Calculated properties

HSE06 hybrid DFT run on wurtzite LiF (P63mc, #186) finished: calculated smallest direct gap = 10.21 eV; vs experiment: LiF (Fm-3m): band gap = 13.6 eV (direct)